Computed values

In1 Rh2 Sn3 (No. 42) by GGA-PBEsol -> average distance from In to its 15 nearest neighbors 3.211 Å